Simulation summary

crystal; symmetry; case; functional; result
BaPdO3 (barium palladium oxide); P63mc; uniaxially strained by -2.4% along [11-20]; GGA-PBEsol; volume 15 Å3/atom
intermetallic MgLa2Zn; P4/mmm; -; MACE-MPA-0 (machine-learned potential); formation energy from the elements -0.2 eV atom⁻¹
Zr4RhGe (zirconium rhodium germanide); I422; -; PET-OMAD-S (machine-learned potential); "second-order elastic constant C44 48.87 GPa; Poisson's ratio (Voigt–Reuss–Hill average) 0.357; polycrystalline longitudinal elastic wave velocity v_l 4.697 km s⁻¹; isotropic aggregate V_S 2.214 km s⁻¹; Debye temperature (elastic) 277.1 K"
Zr2ZnN; C2/m; -; HSE; volume 16 Å3/atom